DFT results

Within LDA on r2SCAN+rVV10 geometries, wurtzite AlN, 180° DW, (21-30) wall plane, V_Al at the wall (an IDB* with a kink every 2½ cells, whose step moves those kinks, charge -3, one defect per 123 Å² of wall) (remark: not checked against measurements; uncorrected for its images' field, which can attract the wall) is found to have a ΔE_barrier for the DW to pass the defect, overall, easier direction of 2.242 eV and an overall energy barrier for the domain wall to pass the defect, harder direction of 2.284 eV. A surface Ga atom (bonded to 3 O, and to F of the adsorbate; 0.1 Å below the adsorbate-free surface's top heavy atom; one of 2 alike) beside reacted WF6 (split into F5W (on Ga and O) and F (on Ga)) on clean β-Ga2O3(010) surface (coverage 0.73 per nm²) was studied in PBEsol ΔSCF on r2SCAN+rVV10 geometries (remark: its lab check passed, but had no case like this; the surface is metastable, as it has a lower form; its calibration, in a metal, may not carry over; other products may be lower), where its Ga 2p3/2 core ionization energy (relative to the vacuum level of the surface with no adsorbate, calibrated using one experimental peak) equals 1123.02 eV. the reaction Co(EtCp)* + O* → Co(cyclo[C(CHCH3)CHCHCHCH])* + OH* on Co(0001) was studied in harmonic transition-state theory on optB88-vdW//rev-vdW-DF2 (remark: the same calculation in rev-vdW-DF2 missed its lab check on barriers; an adsorbate's ring lies on the surface, and has nearly left its metal), where its 300 °C reverse rate constant per site at unit coverages, log10(k/s⁻¹) equals 9.4. A boron–iron defect pair (B_Ga–Fe_Ga) in GaN (net spin 5 μB at charge 0 and 4 μB at charge -1) was studied in hybrid DFT (HSE06), where its acceptor ionization energy (0/1−) equals 2.56 eV and its trap depth Ec − Et (0/1−) equals 0.65 eV.